| Compound | Symmetry | System | Method | Remark | Electron effective mass [m₀] |
|---|---|---|---|---|---|
| HfZrCl8 | P2, no. 3 | -1.5% biaxial strain in the (001) plane | PBE+D3(BJ) | doubtful | 4.83 |